According to r2SCAN+rVV10, the etch step (*O)3Sn(OH) + HCl(g) → (*O)3SnCl + H2O(g) (HCl replacing OH; Sn in place of the reacting Si atom) on α-cristobalite SiO2(101) with 4.9 single silanols per nm² (1.63 nm² cell) (remark: the saddle covers only a later part of the step) has a zero-point correction to the activation barrier (from the start of the path) of -0.02 eV and a zero-point correction to the transition-state energy (relative to the separated reactants) of 0.14 eV.

According to HSE06 (partly with r2SCAN force constants) + T-matrix, the point defect Hf_Ga in corundum-type gallium oxide (charge +1) (remark: not checked against measurements; the defect's scattering is probably a little low; a weak resonance can come from the cell's size) has a resonant phonon-scattering frequency of 3.0 THz.

At the ωB97M-V//ωB97X-D3(BJ) level, the dissociative attachment of a free electron to RuOBr2 (gas phase, products RuOBr⁻ and Br) (remark: not checked against measurements; a ground state's spin is unsure) shows a thermochemical threshold energy at 0 K of 0.29 eV.

At the r2SCAN+rVV10 level, the initially bare (-111) surface of monoclinic ZrO2 with sulfur replacing 10.5 oxygen atoms per square nanometer (1.33 nm² cell) (remark: a rebuilt layer, which a real surface needn't reach) shows a mean Bader charge before the modification (lifted surface Zr bonded to 5 S of the added atoms) of 2.65 e and a mean Bader charge after the modification (lifted surface Zr bonded to 5 S of the added atoms) of 2.13 e.

According to LAK on r2SCAN geometries, an In atom (bonded to 6 O; to 5 O without the defect; 2.85 Å from the defect) at interstitial H (charge +1; as a hydroxyl; nearest metals Zn at 2.3 Å, In at 2.7 Å, In at 2.7 Å, In at 2.8 Å and Zn at 3.0 Å) in amorphous phase of InGaZnO4 (3 K/ps quench) (remark: such values missed their lab check, which had only other elements; a learned potential made the glass) has a quadrupole coupling C_Q of ¹¹⁵In of -191 MHz.

At the r2SCAN on r2SCAN+rVV10 geometries level, a surface Ti atom (bonded to 5 O, and to S of the adsorbate; 1.6 Å below the adsorbate-free surface's top heavy atom) beside intact adsorbed EtSH on hydroxylated (001) surface of anatase TiO2 with 4.7 terminal OH groups per nm² (coverage 0.78 per nm²) (remark: the real surface's full reconstruction is left out) shows a Bader charge of Ti (ground state) of 2.29 e and a Bader charge of Ti (with the core hole, counting its charge) of 2.07 e.

At the HISS level, the point defect Rh_Hf in monoclinic hafnium oxide (net spin 0 μB at charge -1 and 1 μB at charge -2) (remark: such values missed their lab check) shows a vertical emission energy if radiative (electron capture at charge -1) of 0.47 eV and a vertical photoionization energy (electron release from charge -2) of 3.46 eV.

At the HSE06 on r2SCAN geometries level, an Cu atom dissolved interstitially in amorphous SnO2 (Fermi level at mid-gap) (remark: not checked against measurements; a learned potential made the glass) shows a most stable charge state of 2 e.

At the transition-state theory on optB88-vdW//r2SCAN+rVV10 level, MoO2Cl2 adsorbed on a full inhibitor layer of benzoic acid (bound by PhCOOH + NH2* → C7H5O2* + NH3; 4.3 per nm²), less one molecule per cell, on a-Si3N4 surface bearing 4.3 NH2 groups and 4.3 NH groups per nm² (1.16 nm² cell) (remark: not checked against measurements; one patch of a glass that a learned potential made; the slab has a lower form; with estimated vibrations) shows a Arrhenius activation energy of molecular desorption (400 °C) of 0.62 eV, a log10 of the rate constant of molecular desorption in s⁻¹ (250 °C) of 10.4, a log10 of the rate constant of molecular desorption in s⁻¹ (400 °C) of 11.8 and a log10 of the rate constant of molecular desorption in s⁻¹ (550 °C) of 12.6.

According to r2SCAN, fluorine solute at the Σ11[1-10](113) symmetrical tilt grain boundary in face-centered cubic copper (substituting on the most open Cu site, one solute atom per 0.85 nm²) (remark: this method missed its lab check) has a segregation energy from a substitutional site in bulk Cu (negative if bound) of -0.18 eV.

At the RPBE//rev-vdW-DF2 level, Ru(cyclo[C(C(CH3)2)CHCHC(CH3)CHCH])(tmm) adsorbed on Ru(0001) (tmm: trimethylenemethane) (remark: the same calculation in rev-vdW-DF2 missed its lab check) shows a formation energy (against Ru(s), CH4(g) and H2(g)) of 15.66 eV.

At the TASK on r2SCAN geometries level, 3C-SiC (space group F-43m) with 1.56% of the C atoms replaced by P (7.6×10²⁰ cm⁻³) (periodic array of neutral dopants, at the undoped r2SCAN lattice, no spin-orbit coupling) (remark: the same calculation in HSE06 missed its lab check) shows a theoretical change in the band gap on doping (between the host-like band edges) of -0.075 eV.